Computed values

With r2SCAN with semicore states, we obtain for an O atom (bonded to 3 In at 2.05 to 2.15 Å) in In₂O₃ (amorphous) (melt-quench model no. 4, without defects) (remark: such values missed their lab check; a learned potential made the glass) a ¹⁷O quadrupolar coupling constant C_Q of 3.70 MHz.
With ωB97M-V//ωB97X-D3(BJ), we obtain for the gas-phase dissociation Y(tBu)Cl2⁺ → Y(tBu)Cl + Cl⁺ (remark: not checked against measurements) a dissociation energy (T = 0 K) of 11.16 eV.
Calculations on RuCpEt(CO)2 adsorbed on bare Ru(0001) (coverage 0.99 per nm², intact) with rev-vdW-DF2 (remark: at best metastable, as a reacted form is lower in r2SCAN+rVV10) yield a shortest C-Ru bond length between adsorbate and surface of 2.07 Å.
Calculations on the gas-phase ion-pair formation e⁻ + SiEt(NMe2)2 → Si(NMe2)2⁺ + C2H5⁻ + e⁻ with B2GP-PLYP-D3(BJ)//ωB97X-D3(BJ) (remark: not checked against measurements) yield a thermochemical threshold at 0 K of 9.27 eV.
With r2SCAN meta-GGA, we obtain for interstitial carbon diffusion in niobium [Im3̄m, No. 229] (rate-limiting transition state for 3D diffusion, C adjacent to 4 Nb) a shortest C-Nb interatomic distance of 2.08 Å, a d(C–nearest ideal Nb site) of 1.86 Å and a site-to-site distance d for the C jump of 1.66 Å.
With ωB97M-V//ωB97X-D3(BJ), we obtain for the dissociation of NbF⁻ into Nb and F⁻ in the gas phase (remark: not checked against measurements; a ground state's spin is unsure) a dissociation energy (T = 0 K) of 3.46 eV.
Calculations on the reaction Hf(OtBu)4 → Hf(OtBu)3* + OtBu* (Hf(OtBu)4 = tetrakis(tert-butoxo)hafnium) at a full inhibitor layer of trimethoxy(propyl)silane (bound by Si(nPr)(OMe)3 → SiC5H13O2* + CH2O* + ½ H2; 2.0 per nm²) on clean W(110) (1.48 nm² supercell) with optB88-vdW//r2SCAN+rVV10 (remark: not checked against measurements; from a constrained structure, not a true saddle; the inhibitors move aside, over an unknown barrier) yield a ΔETS (vs. separated reactants) of 3.34 eV, a transition-state energy relative to the adsorbed state of 4.76 eV and a ΔE‡ shift of the TS level by the inhibitor (inhibited − uninhibited, best site on each) of 5.76 eV.
With ωB97X-D3(BJ), we obtain for gaseous MoFCl⁺ (quartet, cation of: chlorofluoromolybdenum) an ω_1 (harmonic, 3 modes in ascending order) of 126 cm⁻¹, an ω_2 (harmonic, 3 modes in ascending order) of 496 cm⁻¹ and an ω_3 (harmonic, 3 modes in ascending order) of 776 cm⁻¹.
With rev-vdW-DF2//r2SCAN+rVV10, we obtain for the reaction [C2H5O]* + MoO2Cl2 → Cl* + [C2H5O]MoO2Cl at a full inhibitor layer of ethanol (bound by EtOH + OH* → C2H5O* + H2O; 5.4 per nm²), less one molecule per cell, on non-crystalline Al₂O₃ with 7.2 surface OH groups per square nanometer (1.11 nm² supercell) (remark: not checked against measurements; one patch of a glass that a learned potential made; the slab has a lower form) a ΔETS (vs. separated reactants) of -0.43 eV, a transition-state energy relative to the adsorbed state of 0.39 eV, a reaction energy before product desorption, relative to the separated reactants of -0.75 eV and a reaction energy to the fully separated products, referenced to the separated reactants of -0.35 eV.
With rev-vdW-DF2, we obtain for CHCCHCHCC adsorbed on Si-terminated IrSi(011) (axes b < a < c) (remark: this method missed its lab check) an E_form using CH₄ gas and H₂ gas as references of 8.58 eV.
Calculations on the aqueous half-reaction [Cu(SO4)2(H2O)4]²⁻ + e⁻ ⇌ [Cu(SO4)2]³⁻ + 4 H2O (ligand, in any protonation state: sulfate) with r2SCAN-D4/SMD//B3LYP-D4 with 12 explicit outer waters (remark: the method's mean absolute error on like measurements is 0.30 V) yield a standard redox potential (vs. SHE) of -0.39 V.
Calculations on cleavage of SiCl₂CH₂CHCH₂* into CH₂CHCH₂* and SiCl₂* on MnP-type RhSi(011) terminated by Si (axis convention b < a < c) with rev-vdW-DF2 yield a length of the breaking C-Si bond in the transition state of 2.54 Å, a TS imaginary mode frequency with a frozen slab (absolute value) of 119 cm⁻¹, a q_Bader(ads) at the TS of -0.31 e and a ΔE_ZPE‡ for the forward reaction of -0.02 eV.
Calculations on the arsenic interstitial (Asᵢ) in β-molybdenum disilicide (optimal growth conditions for doping, As at -0.02 eV on a chemical-potential scale where the pure element is 0) with r2SCAN with HSE06 band edges (remark: an unsure finite-size correction; a lower state may be missing; the defect may not keep this charge in a larger cell; not checked against measurements) yield an E_f(q = -2, EF = E_VBM) of 10.44 eV and an E_f(q = -3, EF = E_VBM) of 11.33 eV.
Calculations on gaseous HfCpMe2⁻ (anion of: (cyclopentadienyl)dimethylhafnium) with ωB97M-V//ωB97X-D3(BJ) yield a ground-state 2S + 1 value of 1.
Calculations on the third intermediate in the aqueous cleavage of the Nb-N bond of NbO(OH)2-NHNbO(OH)2 (a cluster model of the oxidised surface of a nitride of Nb) by H3PO4 (3 further explicit waters, etchant at 1 mol/L, a path on which the metal first binds the new group; at this point: with the bond whole and a new group other than water on the metal) with ωB97M-V/SMD//B3LYP-D4 yield a Nb–N(leaving group) Wiberg bond index of 0.23, a partial charge on the central Nb from IAO population analysis of 1.82 e and an intrinsic atomic orbital (IAO) charge of the departing nitrogen of -0.97 e.
With transition-state theory on rev-vdW-DF2//r2SCAN+rVV10, we obtain for the reaction MoCl5 → MoCl4* + Cl* at a full inhibitor layer of (dimethylamino)trimethylsilane (bound by SiMe3(NMe2) → SiC5H14N* + ½ H2; 1.8 per nm²), less one molecule per cell, on clean Pt(111) (10 Pa gas pressure, 1.67 nm² cell) (remark: not checked against measurements; an unconfirmed saddle; its electronic state is in doubt; with estimated vibrations) an Arrhenius parameter Ea for the rate constant from the adsorbed state at 400 °C of 0.25 eV, a log10 of the rate constant from the adsorbed state in s⁻¹ at 400 °C of 11.3 and a log10 of the forward turnover frequency in s⁻¹ at 400 °C, neglecting the reverse reaction of 4.1.
Calculations on an O atom (bonded to 1 In and 3 Zn at 1.98 to 2.17 Å) in amorphous oxide with a metal composition of In:Ga:Zn = 5:1:6 (melt-quench model no. 2, without defects) with r2SCAN meta-GGA (remark: such values missed their lab check; a learned potential made the glass) yield a ¹⁷O quadrupolar coupling constant C_Q of -5.00 MHz and an asymmetry ηQ of the quadrupole coupling tensor of 0.23.
Calculations on the reaction Ti-O + H2O → Ti-OH + H-O of one molecule with one Ti-O bond in amorphous phase of TiO₂ (for one 1.82 Å Ti–O bond selected for low product energy, attacked Ti coordinated by 5 O, leaving O by 2 Ti, Ti–O–Ti angle 146°) with r2SCAN+rVV10 (remark: not checked against measurements; a learned potential made the glass; other bonds change too; the search is unsure in glasses with a metal) yield an insertion energy of the intact molecule from the gas phase to a site beside the bond in the empty glass of 0.23 eV.
With HSE06 on r2SCAN+rVV10 geometries, we obtain for 2L InSe in the parallel AbbA BccB structure (anion sites in capitals, lowest plane first, at a biaxial strain of -1%) (remark: not checked against measurements) a VB maximum position w.r.t. the vacuum above the slab (at 0.19 of the Γ→K segment) of -6.223 eV, a VBM weight on layer 1 from the bottom of 50 %, a VBM weight on layer 2 from the bottom of 50 %, a CBM energy at the Γ point referenced to the top-surface vacuum level of -4.164 eV, a fraction of the CBM state localized on layer 1 from the bottom of 49 % and a fraction of the CBM state localized on layer 2 from the bottom of 51 %.
Calculations on gallium-site mercury (Hg_Ga) in IGZO [P2/m, No. 10] (Ga and Zn arranged in rows, 0 charge state, total spin 1/2, symmetry close to Cs) with r2SCAN on HSE06 geometries yield a spin population summed over all Ga atoms of -0.01 electrons, a spin population summed over all Hg atoms of 0.18 electrons, a spin population summed over all In atoms of 0.00 electrons, a spin population summed over all O atoms of 0.81 electrons and a spin population summed over all Zn atoms of 0.02 electrons.
With transition-state theory on r2SCAN+rVV10, we obtain for the reaction Si-C + HF → Si-F + H-C of one molecule with one Si-C bond in Si₃₆N₂₂C₂₈H₅₄ model of a-SiCN:H at 39 at% H (one typical site, d(Si–C) = 1.85 Å, ∠Si–C–X = 106°, 110° and 116° to this bond, attacked Si coordination 1 H + 1 N + 2 C, leaving C coordination 1 H + 3 Si) (remark: not checked against measurements; the glass is a bond-switching model; may be several orders of magnitude too high; no tunnelling or back reaction) a base-10 logarithm of the unimolecular rate constant in s⁻¹ for reaction of the pre-reactive complex at 25 °C of -27.1 and a log10 of the rate in s⁻¹, normalized per bond, at the equilibrium gas loading for 1 bar and 25 °C of -27.1.
With ωB97M-V//ωB97X-D3(BJ), we obtain for the gas-phase dissociative electron attachment e⁻ + SnH2(OMe) → SnH(OMe) + H⁻ (remark: not checked against measurements) a thermochemical threshold at 0 K of 0.73 eV.
Calculations on the gas-phase ion-pair formation e⁻ + Ru(allyl)(CO) → Ru(allyl)⁻ + CO⁺ + e⁻ with r2SCAN-D4//ωB97X-D3(BJ) (remark: not checked against measurements; a ground state's spin is unsure; lacks the spin-orbit correction) yield a thermochemical threshold at 0 K of 15.89 eV.
With HISS, we obtain for H interstitial in amorphous In-Ga-Zn-O (In:Ga:Zn = 2:1:1) (171-atom model no. 1, EF = E_CBM, chemical potential from ½H₂) (remark: a learned potential made the glass; not checked against measurements; includes a lasting rearrangement of the glass) a formation energy E_f at the most favorable site for OH with two neighboring trapped electrons at charge -1 of -0.21 eV.